tetragonal Ca2Pt3PdZn4 (space group P-4m2), Li_{Zn} (site 2 of 3), 1 in every 16 substituted / DFT (r2SCAN) / mean density of states in a window of roughly ±0.4 eV centred on EF 0.290 states/eV per atom
Sr3Al2SnO9 (space group P-3m1) / WC / mean density of states in a window of roughly ±0.4 eV centred on EF 0.584 states/eV per atom
rhombohedral Zr2V3W (space group R-3m) / vdW-DF-C09 / mean density of states in a window of roughly ±0.4 eV centred on EF 1.378 states/eV per atom
monoclinic Sc4IrBi2 (space group C2/c), Cu_{Ir}, 1 in every 4 substituted / BEEF-vdW / mean density of states in a window of roughly ±0.4 eV centred on EF 0.727 states/eV per atom
hexagonal Zr4AuN3 (space group P6_3/mmc) / hybrid DFT (HSE06) / mean density of states in a window of roughly ±0.4 eV centred on EF 0.317 states/eV per atom
cubic Pt3Bi2Se2 (space group I2_13) / hybrid DFT (HSE06) / mean density of states in a window of roughly ±0.4 eV centred on EF 0.197 states/eV per atom
orthorhombic Y2Ir3AuSi4 (space group C222), As_{Si} (site 2 of 3), 1 in every 12 substituted / DFT (r2SCAN) / mean density of states in a window of roughly ±0.4 eV centred on EF 0.461 states/eV per atom
orthorhombic Ca5Sn3H (space group Fmmm), Va_{Ca}[0] (4-fold site), periodic cell with 36 atoms / DFT-PBEsol / mean density of states in a window of roughly ±0.4 eV centred on EF 0.492 states/eV per atom